Computed values

crystal; system; method; remark; equilibrium defect charge for any Fermi-level position within the band gap of monolayer MoS2 [e]
O dangling bond (backed by one Si) with added H near the interface of amorphous SiO2 on monolayer MoS2; 2.4 Å into the a-SiO2 from interface 2; r²SCAN+rVV10; "one site in one model; shallow levels aren't counted; a lower structure may be missing"; 0.00